According to DFT (PBEsol), a single Cu adatom at a close-packed step, with Ti in every second site of its edge, of Cu(100) (remark: the same calculation in r2SCAN+rVV10 missed its lab check on metal adatoms; the added element's arrangement is assumed) has an adsorption energy at the step's foot, from the free atom (negative if bound) of -3.960 eV.